When MgZnSe2 (space group Pmn21) is calculated with r²SCAN+rVV10 shifted to the HSE06 gap, the refractive index at long wavelengths is 2.27, the electronic permittivity is 5.14, the refractive index at 589 nm is 2.38, the birefringence at long wavelengths is 0.025, the birefringence at 589 nm is 0.033 and the Abbe number is 14.
When AlGa2Rh4Y (space group R-3m) is calculated with r²SCAN, the volume is 15 Å³/atom.
When ZnMo3Ti4 (space group Pmmm) is calculated with r²SCAN, the plasma frequency is 4.81 eV, the rms Fermi velocity is 3.60 ×10⁵ m/s, the resistivity times mean free path is 8.40 ×10⁻¹⁶ Ω m², the lowest plasma frequency is 3.31 eV, the highest plasma frequency is 6.33 eV and the resistivity times mean free path along best axis is 4.95 ×10⁻¹⁶ Ω m².
We ran r²SCAN shifted to the HSE06 gap on V4Y3TbO16 (space group C222) (remark: 4f levels left out) and found that its onset of direct absorption at 1 per μm is 4.85 eV, its computed onset above band gap is 0.35 eV, its onset of direct absorption at 10 per μm is 5.24 eV, its direct absorption at 589 nm is 0.00 per μm and its efficiency of an ideal solar cell 0.5 μm thick by direct absorption is 0.0 %.